Calculated properties

When Au on In's site in bixbyite In2O3 [Ia-3] (charge +1, spin 1/2, on the In site with 6 O at a mean 2.18 Å, about Ci symmetry, nucleus: In with 6 O at 2.12 to 2.28 Å, 3.38 Å from the atom with the most spin, mean of 2 alike) is calculated with PBEsol on HSE06 geometries (remark: this charge is never the stable one), the ¹¹⁵In nuclear quadrupole coupling constant is 172 MHz and the integrated spin magnetization in the atom's Voronoi volume is -0.001 electrons.